Compound & System & Method & R_Ge–Si (product, shorter of two bonds formed) [Å] & d(Ge–Si) in the product (longer of the two new bonds) [Å] \\
\hline
clean Si(111) 2×2 surface with Si adatoms & reaction Ge2H6(g) → GeH3* + GeH3* (dissociative adsorption; GeH3 goes to the Si rest atom and GeH3 to the Si adatom) at an adatom and the nearest rest atom (bare Si and bare Si), periodic surface cell, 1.54 nm² & r2SCAN+rVV10 & 2.38 & 2.39 \\